Computed values

Formula & Space group & System & Theory & Remark & Result \\
\hline
CaMg$_3$C$_4$N$_8$ & R$\bar{3}$m & - & DFT-r2SCAN & - & mass density 2.429 g cm⁻³; mean NN distance 1.483 angstrom; a-axis lattice constant 6.734 angstrom; unit cell dimension c 14.26 angstrom; average distance from Mg to its 6 nearest neighbors 2.223 angstrom; average distance from Ca to its 6 nearest neighbors 2.384 angstrom \\
TiV$_2$MoO$_6$ & R3 & +2.4% equibiaxial strain in (11$\bar{2}$0), other strain components zero & DFT-r2SCAN & doubtful: two programs disagree under PBEsol & energy difference ΔE with respect to the unstrained lattice 17.45 meV atom⁻¹ \\
BaCaAg2As2 & P-3m1 & - & optB88-vdW & - & calculated bandgap 0.00 eV \\
Tl$_3$In$_2$Cl$_2$Br$_3$ & Cm & +2.4% equibiaxial strain in (001) & DFT-PBEsol & - & calculated smallest valence-to-conduction band gap at the same k-point 1.444 eV \\
MgVCl6 & R-3 & - & DFT-r2SCAN & - & spin polarisation of the electronic states near the Fermi level 100 %; max. atomic spin moment m$_s$ 1.142 μB \\
Ag$_2$SbAlSe$_4$ & I$\bar{4}$ & - & DFT-HSE06 & - & calculated bandgap 1.54 eV \\
In$_2$AlP$_2$As & Cm & - & SevenNet-l3i5+D3(BJ) (machine-learned potential) & - & formation energy from the elements -0.29 eV/atom \\
Mn2FeNi9 & P-3m1 & - & DFT-PBEsol & - & elastic constant C$_{13}$ 108.9 GPa; elastic constant C$_{33}$ 416.0 GPa; elastic constant C$_{44}$ 95.77 GPa; max. atomic spin moment m$_s$ 3.157 μB; Poisson's ratio (Voigt–Reuss–Hill average) 0.278; longitudinal sound speed in the polycrystalline material 6.308 km/s \\